First-principles data

DFT-r2SCAN gives Y2Pt2Ge (yttrium platinum germanide) (C2/c) a lightness (L*) of 76, a CIELAB a* of -2, a b* coordinate in CIELAB colour space of 10 and a CIELAB chroma C* of 10.

DFT-r2SCAN gives lanthanum tantalate (LaTaO4) (P2/c) a Vzz at the La nucleus of -6.49 ×10²¹ V/m², a La-site field-gradient asymmetry parameter of 0.12, an absolute value of the nuclear quadrupole coupling constant of lanthanum of 32.3 MHz, a highest NQR transition frequency for La of 6.92 MHz, a Vzz at the Ta nucleus of -26.2 ×10²¹ V/m² and a Ta-site field-gradient asymmetry parameter of 0.27.

DFT-HSE06 predicts that C12H17NO5S (P-1) has a calculated electronic band gap of 5.00 eV.

r2SCAN+rVV10 predicts that C20H14Te2 (C2/c) has a C 2p electron count per atom (filled states) of 3.1, an occupied C 2p band center relative to the valence band maximum of -5.37 eV, a H 1s electron count per atom (filled states) of 0.7, an occupied H 1s band center relative to the valence band maximum of -6.01 eV, a Te 5s electron count per atom (filled states) of 1.8 and an occupied Te 5s band center relative to the valence band maximum of -10.00 eV.

DFT-r2SCAN predicts that intermetallic Ag12AlSn3 (P4/mmm) has a maximum ρλ over the transport axes of 13.0 ×10⁻¹⁶ Ω m².

DFT-r2SCAN predicts that SrLaGa3 (Cmcm) has an intensity reflection coefficient at 450 nm of 46 %, an intensity reflection coefficient at 550 nm of 48 %, an intensity reflection coefficient at 633 nm of 48 % and an intensity reflection coefficient at 650 nm of 48 %.

r2SCAN+U gives Bi2FePd3O8 (bismuth iron palladium oxide) (P-1) a calculated electronic band gap of 0.00 eV.

DFT-HSE06 gives BaNi2(PO4)2 (R-3) a calculated electronic band gap of 5.60 eV.

r2SCAN+rVV10 gives C15H12CoN6O3 (P-1) an effective mass mn* for electrons 2° away from [1−10] of 7.4 m_e.

DFT-r2SCAN predicts that intermetallic YAuGa (Pnma) has a mean Bader effective charge QB of Y of 1.76 e, a mean Bader effective charge QB of Au of -1.62 e and a mean Bader effective charge QB of Ga of -0.14 e.

r2SCAN+rVV10 predicts that Rb4AsH (C2/c) has an n-type DOS effective mass of 1.1 m_e, an effective density of states at the conduction band edge at room temperature of 3e+19 cm⁻³, an energy separation to the next conduction band of 0.71 eV, an effective mass of a hole (m*h) of 3.6 m_e, a valence band DOS mass of 7.1 m_e and a valence band effective density of states Nv at room temperature of 4.8e+20 cm⁻³.

DFT-r2SCAN gives intermetallic Ba2SrZn9 (R-3m) a Ba 5p electron count per atom (filled states) of 6.0, a DOS-weighted average of E − EF over occupied Ba 5p states of -14.12 eV, a Zn 3d electron count per atom (filled states) of 10 and a DOS-weighted average of E − EF over occupied Zn 3d states of -7.42 eV.

DFT-r2SCAN predicts that Sr3Pt2Sn3 (Cmcm) has a lightness (L*) of 72, a CIELAB a* of 3, a b* coordinate in CIELAB colour space of -1 and a CIELAB chroma C* of 3.

r2SCAN+rVV10 predicts that HgNpS2 (mercury neptunium sulfide) (P-3m1) has an effective hole mass parallel to the ab plane of 0.96 m_e and a hole effective mass along [001] of 0.31 m_e.

DFT-r2SCAN predicts that intermetallic Ta2FePtSn2 (I-42d) has an energy offset between the first and second valence bands of 0.00 eV.

r2SCAN+rVV10 predicts that K3Bi2InS6 (potassium bismuth indium sulfide) (C2/m) has an absolute value of the nuclear quadrupole coupling constant of indium of 23.9 MHz and a highest NQR transition frequency for In of 3.96 MHz.